Q: What does r²SCAN give for Pd8B in P-3m1?
A: The shear modulus is 45 GPa and the Young's modulus is 126 GPa.